First-principles data

According to PBEsol, cobalt nickel platinum boride (Co₄Ni₃PtB₄) in Amm2, no. 38 has a mean distance from Pt to its 15 nearest neighbours of 2.513 Å.